Calculated properties

Q: What does r2SCAN shifted to the HSE06 gap give for tetragonal BaCdLa$_{2}$O$_{5}$ in I4/mcm?
A: The n$_{o}$(589 nm) is 2.10 and the refractive index for 589 nm light polarised parallel to the c-axis is 2.11.

Q: What does r2SCAN shifted to the HSE06 gap give for trigonal BaLaO$_{6}$Pu in P$\bar{3}$1c?
A: The n$_{o}$(589 nm) is 2.21 and the refractive index for 589 nm light polarised parallel to the c-axis is 2.02.

Task: estimate the r2SCAN+U shifted to the HSE06 gap result for Li4CrVO6 in C2.
Answer: index of refraction at 589 nm for light polarized perpendicular to the ab-plane 2.25, refractive index at 589 nm for light polarized along b 2.53 and refractive index along the a axis at 589 nm 2.58

Task: estimate the r2SCAN+rVV10 shifted to the HSE06 gap result for rhombohedral Cs$_{4}$Pm$_{3}$S$_{8}$Y in R$\bar{3}$m.
Answer: n$_{o}$(589 nm) 2.32 and refractive index for 589 nm light polarised parallel to the c-axis 2.23